First-principles data

[r²SCAN] CuAu-ordered InGaP₂: mean static permittivity = 12.3, mean polar phonon = 44 meV, mean phonon = 28 meV
[r²SCAN] tetragonal AgCuCdSiTe₄ (I4̄, #82): mean static permittivity = 12.4, mean polar phonon = 19 meV, mean phonon = 17 meV
[r²SCAN] antifluorite Na2Se (Fm-3m): mean static permittivity = 6.3, mean polar phonon = 28 meV, mean phonon = 18 meV
[r²SCAN] Cu2InBS4 (I-4): mean static permittivity = 10.3, mean polar phonon = 36 meV, mean phonon = 32 meV
[r²SCAN] Cs2PdI2Cl4 (I4/mmm): mean static permittivity = 25.4, mean polar phonon = 11 meV, mean phonon = 15 meV
[r²SCAN] tetragonal Cu₂HgSiS₄ (I4̄2m, #121): mean static permittivity = 13.1, mean polar phonon = 22 meV, mean phonon = 27 meV
[r²SCAN] monoclinic FeAsTe (P2₁/c, #14): mean static permittivity = 30.7, mean polar phonon = 39 meV, mean phonon = 25 meV
[r²SCAN] tetragonal Zn₂SeS (P4̄m2, #115): mean static permittivity = 9.1, mean polar phonon = 36 meV, mean phonon = 23 meV
[r²SCAN] tetragonal AgZn₂AlTe₄ (I4̄2m, #121): mean static permittivity = 10.1, mean polar phonon = 26 meV, mean phonon = 17 meV
[r²SCAN] Ruddlesden-Popper Ba₂ZrO₄: mean static permittivity = 36.8, mean polar phonon = 59 meV, mean phonon = 31 meV
[r²SCAN] perovskite YGaO₃: mean static permittivity = 18.3, mean polar phonon = 74 meV, mean phonon = 43 meV
[r²SCAN] Y3ScO6 (R-3): mean static permittivity = 12.9, mean polar phonon = 77 meV, mean phonon = 42 meV
[r²SCAN] cubic Ga₇AlSb₈ (F4̄3m, #216): mean static permittivity = 15.5, mean polar phonon = 30 meV, mean phonon = 19 meV
[r²SCAN] tetragonal MgHg₂CdS₄ (I4̄2m, #121): mean static permittivity = 13.5, mean polar phonon = 24 meV, mean phonon = 22 meV
[r²SCAN] orthorhombic MgZn₂S₃ (Cmc2₁, #36): mean static permittivity = 7.8, mean polar phonon = 45 meV, mean phonon = 28 meV
[r²SCAN] orthorhombic AgCd₂GaS₄ (Pmn2₁, #31): mean static permittivity = 9.0, mean polar phonon = 35 meV, mean phonon = 23 meV
[r²SCAN] monoclinic YAl₃N₄ (Cm, #8): mean static permittivity = 10.2, mean polar phonon = 94 meV, mean phonon = 56 meV
[r²SCAN] orthorhombic MgHf₂O₅ (Cmcm, #63): mean static permittivity = 11.4, mean polar phonon = 79 meV, mean phonon = 45 meV
[r²SCAN] monoclinic CaZnP (C2/m, #12): mean static permittivity = 17.5, mean polar phonon = 37 meV, mean phonon = 23 meV
[r²SCAN] tetragonal BaSr₂PbF₈ (I4/mmm, #139): mean static permittivity = 11.4, mean polar phonon = 41 meV, mean phonon = 24 meV
[r²SCAN] InAlP2 (I-42d): mean static permittivity = 11.0, mean polar phonon = 46 meV, mean phonon = 32 meV
[r²SCAN] orthorhombic BaSi₆N₈ (Imm2, #44): mean static permittivity = 10.7, mean polar phonon = 63 meV, mean phonon = 69 meV
[r²SCAN] wollastonite (CaSiO₃) (P1̄, #2): mean static permittivity = 7.0, mean polar phonon = 69 meV, mean phonon = 57 meV; vs expt.: static permittivity 6.17 (wollastonite, 293 K)
[r²SCAN] tetragonal AgIn₃P₂Se₂ (P4̄m2, #115): mean static permittivity = 12.0, mean polar phonon = 31 meV, mean phonon = 20 meV